[WC] L11 CoPt, substitutional Zn on the Co site (ZnCo), 25% Zn: density of states within about 0.4 eV of the Fermi level = 1.126 states/eV per atom, spin polarisation near the Fermi level = -55.09 %, net spin moment of the cell = 5.724 μB, largest spin moment on one atom = 1.764 μB
[DFT-PBE] CaCoMnP2 [#119], neutral Mn vacancy (VMn), 25-atom cell: density of states within about 0.4 eV of the Fermi level = 0.557 states/eV per atom
[PW91] NbReSi [#189]: density of states within about 0.4 eV of the Fermi level = 0.574 states/eV per atom
[DFT-PBEsol] CSnZr2 MAX phase [#194], neutral Sn vacancy (VSn), 32-atom cell: density of states within about 0.4 eV of the Fermi level = 0.455 states/eV per atom
[DFT-r2SCAN] InLaPt [#189]: density of states within about 0.4 eV of the Fermi level = 0.645 states/eV per atom
[PBEsol+U] MoN [#194]: density of states within about 0.4 eV of the Fermi level = 0.367 states/eV per atom
[DFT (LDA)] TaTe4W [#187] (remark: doubtful): density of states within about 0.4 eV of the Fermi level = 0.446 states/eV per atom
[rSCAN] NbRu5TaTi3 [#6]: density of states within about 0.4 eV of the Fermi level = 0.836 states/eV per atom
[DFT-r2SCAN] HfZr2TiN4 [P2/m]: density of states within about 0.4 eV of the Fermi level = 0.366 states/eV per atom
[DFT-PBE] CuZnS2 [P3m1], Au substituting for Cu, under +2% of biaxial strain in the (0001) plane, 1 in 9: density of states within about 0.4 eV of the Fermi level = 0.501 states/eV per atom
[r2SCAN+rVV10] ReS8W3 [#25]: density of states within about 0.4 eV of the Fermi level = 0.214 states/eV per atom
[DFT-r2SCAN] CoRuSi4 [#123]: density of states within about 0.4 eV of the Fermi level = 0.381 states/eV per atom, highest zone-centre vibration of the computed cell = 442.5 cm⁻¹
[DFT-PBEsol] HfN4Nb2Ta [#156], substitutional C on the N site (CN) (next to 3 Hf and 3 Nb), 1 in 16: density of states within about 0.4 eV of the Fermi level = 0.238 states/eV per atom
[DFT-PBE] Be2YNbSi2 [P-3m1], neutral Be vacancy, 24-atom cell: density of states within about 0.4 eV of the Fermi level = 0.284 states/eV per atom
[DFT (LDA)] Cu3Se2 [Cmm2], Br substituting for Se (8-fold site), 1 in 12: density of states within about 0.4 eV of the Fermi level = 0.437 states/eV per atom
[LAK] AlO3Ti [#161]: density of states within about 0.4 eV of the Fermi level = 0.489 states/eV per atom, spin polarisation near the Fermi level = 99.92 %, largest spin moment on one atom = 0.922 μB
[PBEsol+SOC] KRbWCl6 [F-43m]: density of states within about 0.4 eV of the Fermi level = 0.661 states/eV per atom
[PW91] NbSi8Ti2V [#21]: density of states within about 0.4 eV of the Fermi level = 0.317 states/eV per atom
[r2SCAN+D3(BJ)] Ge2LaPd2 [#139]: density of states within about 0.4 eV of the Fermi level = 0.535 states/eV per atom
[PBE+rVV10L] WMoN2 [P3m1]: density of states within about 0.4 eV of the Fermi level = 0.398 states/eV per atom
[DFT-PBE] C2NbTi [#166], neutral Ti on the Nb site (TiNb), 28-atom cell: density of states within about 0.4 eV of the Fermi level = 0.304 states/eV per atom
[rev-vdW-DF2] PtSTe [#164], substitutional Bi on the Te site (BiTe), 1 in 8: density of states within about 0.4 eV of the Fermi level = 0.452 states/eV per atom
[r2SCAN+rVV10] C15 CaPt2 [#227]: density of states within about 0.4 eV of the Fermi level = 0.570 states/eV per atom
[DFT-r2SCAN] LaYNi2C4 [Pmm2], neutral Y vacancy, 32-atom cell: density of states within about 0.4 eV of the Fermi level = 0.298 states/eV per atom